Task: estimate the HSE06 on r²SCAN geometries result for an O atom (bonded to 2 Ga and 2 Zn; 2.55 Å from the defect) at an O vacancy with one H 2.5 Å away (charge +1; as H on metal; the missing O was bonded to 3 Ga; the metals nearest to the vacant site are Ga at 1.8 Å, Ga at 2.2 Å, Ga at 2.3 Å, Zn at 2.8 Å and Ga at 3.1 Å) in amorphous InGaZnO_x (In/Ga/Zn molar ratio 1/4/1) (remark: such values missed their lab check; a learned potential made the glass).
Answer: C_Q (e²qQ/h) of ¹⁷O -2.45 MHz

Q: What does harmonic transition-state theory on RPBE//rev-vdW-DF2 give for the reaction Ru(tmm)(CO)3* + O* → Ru(CO)3* + CH2C(CH2)CH2O* on Ru(10-15) precovered with 8.9 O per nm² (1.69 nm² cell, tmm: trimethylenemethane) (remark: the layer rearranges into a higher form than its reference, and a lower one may exist; an adsorbed state may be short-lived; the layer rearranges into a lower form than its reference; the layer has a lower arrangement that the search missed; the barrier may be far too high, as the path may not begin at the reactant's lowest pose; the search may have missed a lower arrangement of the layer; the barrier may be too low, as DFT didn't follow the whole path; DFT didn't follow the whole path; may be too fast, as any rise to the separated fragments isn't counted)?
A: The lg(kf/s⁻¹) at 200 °C, site-normalised, unit coverages is -9.0, the lg(kf/s⁻¹) at 300 °C, site-normalised, unit coverages is -5.1 and the lg(kf/s⁻¹) at 400 °C, site-normalised, unit coverages is -2.3.